Simulation summary

Sr2YPaO6 [Fm-3m]
functional: HSE
calculated energy band gap: 4.80 eV

PtBiCsO3 [C2/m, No. 12]
functional: r²SCAN
mass density: 6.62 g/cm³
decomposition energy ΔEd (compound minus competing phases): 142 meV atom⁻¹
E_coh per atom: 3.89 eV per atom

B2OS2 [Cmcm, No. 63]
functional: r2SCAN+rVV10
volume per atom: 18.0 A^3/atom

Ba4N2ClF [R-3m]
functional: HSE
calculated Eg (direct): 1.87 eV

CsHBr2 [C2/m, No. 12]
functional: HSE
calculated energy band gap: 5.52 eV

Tc3Ti [Fm-3m, No. 225]
functional: GGA-PBE
magnetization M: 0.00 μ_B/atom

AlKRb2F6 [Fm-3m, No. 225]
functional: r²SCAN
calculated Eg (direct): 7.62 eV

TlReO4 [I41/a]
functional: r2SCAN+rVV10
min ω_opt(Γ): 40 cm^-1
highest Γ-point phonon frequency including LO–TO splitting: 985 cm^-1
minimum eigenvalue of the static dielectric tensor: 9.09

ZnBeSe2 [I-42d]
functional: r²SCAN
magnetization M: 0.00 μ_B/atom

Pd2RaP2 [P4/mmm, No. 123]
functional: anisotropic Eliashberg theory in PBEsol
superconducting critical temperature Tc (anisotropic Migdal–Eliashberg): 0.0 K

YbZr3Ag2 [P4/mmm]
functional: PBEsol with the coupling to phonons
γ: 20.44 mJ/(mol K²)

TlSCN [Pbcm, No. 57]
functional: r²SCAN
εs: 21.7

ScAlCO [P3m1]
functional: r²SCAN
Debye sound velocity: 6.60 km s⁻¹
longitudinal sound velocity along the fastest direction: 10.74 km s⁻¹
minimum sound velocity over all directions: 5.25 km s⁻¹
polycrystalline acoustic impedance: 35.7 MRayl
amorphous limit of the lattice thermal conductivity at 300 K from the Cahill model: 1.56 W/(m·K)

RhPS [P213, No. 198]
functional: HSE
calculated Eg (direct): 2.51 eV
mass density: 6.18 g/cm³
decomposition energy ΔEd (compound minus competing phases): 16 meV atom⁻¹
lab value: RhPS (pyrite type): density = 6.14 g/cm³ (298 K, X-ray density)

tetragonal LaOCl [P4/nmm]
functional: r2SCAN+D4
magnetization M: 0.00 μ_B/atom

LuTlLi2O4 [I-4m2, No. 119]
functional: r²SCAN
mass density: 8.08 g/cm³
decomposition energy ΔEd (compound minus competing phases): 40 meV atom⁻¹
E_coh per atom: 4.80 eV per atom